Calculated properties

We ran GGA-PBEsol on a neutral Mn vacancy in Mn3Ge (Pm-3m) (32-atom cell) and found that its average displacement of first-nearest-neighbor atoms away from the defect site is -0.016 Å and its maximum host-atom displacement is 0.033 Å.
When a neutral vanadium vacancy in C15 V₂Ta (cell size N_atoms = 24) is calculated with r²SCAN, the average displacement of first-nearest-neighbor atoms away from the defect site is -0.141 Å and the maximum host-atom displacement is 0.163 Å.
When a neutral O vacancy (next to 1 Ge and 2 Si) in SnGeSi₂O₈ (Cmm2) (cell size N_atoms = 24) is calculated with GGA-PBEsol, the average displacement of first-nearest-neighbor atoms away from the defect site is 0.006 Å and the maximum host-atom displacement is 0.537 Å.
We ran r²SCAN on a neutral Y vacancy in YSc₄N₅ (C2/m) (cell size N_atoms = 50) and found that its average displacement of first-nearest-neighbor atoms away from the defect site is 0.122 Å and its maximum host-atom displacement is 0.135 Å.